Simulation summary

compound	symmetry	system	functional	remark	transition level above valence band (-2/-3) [eV]
alpha-aluminum oxide	R-3c	V_O-Ge_Al associate	PBE0	Ge_Al–v_O(-3) can rearrange into a lower defect; Ge_Al–v_O can rearrange into a lower defect	7.41